Computed values

rhombohedral InAlBi2 [R3m, no. 160] (on the lattice of InAlSb2) was studied in PET-MAD-S 1.6 (machine-learned potential), where its lowest optical phonon at the zone centre (negative if imaginary) equals 18.82 cm⁻¹.
triclinic Be2SiGeP3Sb [P1, no. 1] was studied in PBEsol+SOC, where its volume equals 18.5 Å³/atom.
CaGa2Bi2O7 [R32] was studied in SOGGA, where its mean electronic relative permittivity equals 4.059, its long-wavelength refractive index (mean over directions) equals 2.015 and its birefringence (extraordinary less ordinary index) equals -0.183.
rhombohedral HgGa4P4Te [R3m, no. 160] (-1.2% biaxial strain in the (0001) plane) was studied in r²SCAN, where its lattice constant a equals 3.897 Å, its lattice constant c equals 50.66 Å, its density equals 5.465 g/cm³, its mean distance to the nearest neighbour equals 2.400 Å, its shortest distance from Ga to its first shell of neighbours equals 2.367 Å and its longest distance from Ga to its first shell of neighbours equals 2.613 Å.
La2BiO2 [I4/mmm] (+1.6% biaxial strain in the (001) plane, other dimensions held) was studied in GGA-PBEsol (remark: without LO-TO splitting), where its highest zone-center phonon equals 414 cm-1.
triclinic AlPOTeSe2 [P1, no. 1] was studied in r²SCAN, where its static dielectric constant equals 7.8.
Within r²SCAN, monoclinic In2Al3P4Sb [Cm, no. 8] is found to have a formation energy of -0.50 eV/atom.
monoclinic Cs2TlInTe2 [Pm, no. 6] (2 + 2 superlattice) was studied in r²SCAN, where its computed band gap equals 1.45 eV.
Within HSE06+D3(BJ), rhombohedral Al2N [R-3m, no. 166] (remark: without LO-TO splitting) is found to have a highest zone-center phonon of 629 cm-1.
hexagonal CsLuS2 [P63/mmc, no. 194] was studied in MS-B86bl, where its computed band gap equals 2.57 eV.
monoclinic Zr3S3SeTe2 [Cm, no. 8] was studied in HISS, where its computed smallest direct gap equals 1.159 eV.
rhombohedral CsLaTe2 [R3m, no. 160] (+2.4% uniaxial strain along [11-20]) was studied in MACE-MPA-0+D3(BJ) (machine-learned potential), where its energy relative to the unstrained cell equals 2.769 meV/atom and its uniaxial stress, positive in tension equals 0.878 GPa.
Within GGA-PBEsol, monoclinic CuAlSTe [Cc, no. 9] (+1% biaxial strain in the (001) plane) (remark: doubtful) is found to have a static dielectric constant of 10.9.
cubic Ta2WTi [Fm-3m, no. 225] was studied in vdW-DF-cx, where its lowest optical phonon at the zone centre (negative if imaginary) equals 125.3 cm⁻¹.
tetragonal SnSi5 [I-4m2, no. 119] (at 4.5 GPa) was studied in r²SCAN, where its computed smallest direct gap equals 0.386 eV.
tetragonal HfPd [P4/nmm, no. 129] was studied in HISS, where its volume equals 18.3 Å³/atom.
Within HSE06, ZnTiGa2 [P4/mmm] (on the lattice of MgTiGa2) is found to have a computed band gap of 0.00 eV.
Within B3LYP+SOC, kiddcreekite Cu6SnWS8 is found to have a volume of 21.4 Å³/atom.
tetragonal VPd2Au [P4/mmm, no. 123] was studied in r²SCAN, where its density of states within about 0.2 eV of the Fermi level equals 0.916 states/eV per atom and its mean Fermi velocity equals 3.834 10⁵ m/s.
Within r2SCAN+D3(BJ)-ATM, LiZnBO3 [P-1] (remark: doubtful: it includes the strain energy of another functional's geometry) is found to have a formation energy of -2.27 eV/atom.
CuPt-type InAlP2 (at 3 GPa) was studied in GFN1-xTB (tight binding), where its volume equals 22.9 Å³/atom.
Within HSE06+D3(BJ), monoclinic MgPb2I6 [C2/m, no. 12] (+3% uniaxial strain along [010]) is found to have a lowest optical phonon at the zone centre (negative if imaginary) of 11.52 cm⁻¹.
tetragonal HfPdNi2Ge2 [P4mm, no. 99] (+1% biaxial strain in the (001) plane) was studied in vdW-DF2, where its density of states within about 0.2 eV of the Fermi level equals 0.965 states/eV per atom.
tetragonal Ag2Au2SnSb [P4mm, no. 99] was studied in HSE06 (remark: without LO-TO splitting), where its highest zone-center phonon equals 143 cm-1.